Calculated properties

Formula & Space group & Case & Method & Remark & Result \\
\hline
HZO(110) surface & I4₁/a & thickness t = 3.6 Å & GGA-PBEsol & - & surface energy σ 0.99 J/m² \\
zincblende gallium nitride & F4̄3m & Va_{N}⁰ center, calculated in a cell of 32 atoms & GGA-PBEsol & doubtful & total magnetic moment per cell 0.413 μB; maximum local spin moment 0.010 μB \\
rhombohedral AlLaO3 & R-3c & neutral La vacancy, 40-atom cell, from the pure elements & GGA-PBEsol & - & formation energy 12.52 eV \\
damiaoite (In₂Pt) & - & - & SCAN & - & electronic density of states near the Fermi level (within about 0.4 eV) 0.412 states/eV per atom \\
SiGe & Cm & Bi_{Ge} center (site 3 of 6), 1 in every 18 substituted & optB86b-vdW & doubtful: it includes the strain energy of another functional's geometry & energy of substitution 1.15 eV \\
Ni₂Fe₂AsP(112̄0) surface & R3̄m & thickness t = 5.6 Å & GGA-PBEsol & - & net magnetization 0.48 μB per atom \\
Al₂Ta₃Ti₃C₄ & P3m1 & vanadium incorporated on the Ti sublattice (site 1 of 3), doped with 11.1% vanadium & r²SCAN & - & electronic density of states near the Fermi level (within about 0.4 eV) 0.363 states/eV per atom \\
Pb5SSe2Te2 & R3m & (11-20) surface, 8.8 Å film & r²SCAN & - & ionization potential 4.90 eV \\